Simulation summary

Within ωB97M-V//ωB97X-D3(BJ), gaseous OsOCl2 (name: dichlorooxoosmium) is found to have a positive-ion energy change on relaxing from the neutral's geometry of -0.15 eV and an anion energy change on optimisation from the neutral molecule's geometry of -0.27 eV.
the gas-phase dissociative electron attachment e⁻ + InMe → In + CH3⁻ was studied in r2SCAN-D4//ωB97X-D3(BJ) (remark: not checked against measurements), where its thermodynamic threshold (T = 0 K) equals 2.15 eV.